Simulation summary

amorphous Si2N2O with 1.7 NH2, 3.4 OH and 3.4 NH per nm², reaction Ru(tmm)(CO)3 → Ru(tmm)(CO)2* + CO (Ru(tmm)(CO)3 = tricarbonyl(trimethylenemethane)ruthenium) at a full inhibitor layer of (dimethylamino)trimethylsilane (bound by SiMe3(NMe2) + H* → SiC3H9* + C2H7N; 2.5 per nm²), less one molecule per cell,, 1.18 nm² cell by r²SCAN+rVV10 (remark: one patch of a glass that a learned potential made; the slab has a lower form) => reacting Ru···N separation at the transition state 3.22 Å, reacting Ru···C separation at the transition state 3.10 Å
amorphous SiO2 with 4.1 OH per 100 Å² of surface, reaction [C4H12NSi]* + Ru(dmbd)(CO)3 → [C4H12NSi]Ru(dmbd)(CO)2* + CO (Ru(dmbd)(CO)3 = tricarbonyl(2,3-dimethylbutadiene)ruthenium) at a full inhibitor layer of bis(dimethylamino)dimethylsilane (bound by SiMe2(NMe2)2 + H* → SiC4H12N* + C2H7N; 2.1 per nm²), 1.45 nm² cell by r²SCAN+rVV10 (remark: an unconfirmed saddle; one patch of a glass that a learned potential made; the slab has a lower form) => reacting Ru···N separation at the transition state 2.82 Å, reacting Ru···C separation at the transition state 2.52 Å
amorphous Si3N4 film surface with NH2 and NH site densities of 4.3 and 4.3 nm⁻², respectively, reaction Ru(tmm)(CO)3 → Ru(tmm)(CO)2* + CO (Ru(tmm)(CO)3 = tricarbonyl(trimethylenemethane)ruthenium) at a full inhibitor layer of butyltrihydroxysilane (bound by Si(nBu)(OH)3 + NH2* → SiC4H11O3* + NH3; 3.4 per nm²), less one molecule per cell,, 1.16 nm² cell by r²SCAN+rVV10 (remark: one patch of a glass that a learned potential made; the reference layer relaxed to a lower form; the slab has a lower form) => reacting Ru···N separation at the transition state 2.93 Å, reacting Ru···C separation at the transition state 2.81 Å
bare Ru(0001), reaction Ru(EtCp)(NC4H4) → Ru(EtCp)* + NC4H4* (Ru(EtCp)(NC4H4) = (ethylcyclopentadienyl)(pyrrolyl)ruthenium) at a full inhibitor layer of (dimethylamino)trimethylsilane (bound by SiMe3(NMe2) → SiC5H14N* + ½ H2; 1.9 per nm²), 1.57 nm² cell by r²SCAN+rVV10 (remark: the inhibitors move aside, over an unknown barrier) => shorter forming-or-breaking Ru-N distance at the TS 2.12 Å, longer reacting Ru-N distance at the transition state 2.85 Å, d(Ru–C)_TS, shortest of 4 reacting pairs 3.02 Å, longest of the 4 reacting Ru–C distances at the transition state 4.21 Å, distance between the two reacting ruthenium atoms at the transition state 3.03 Å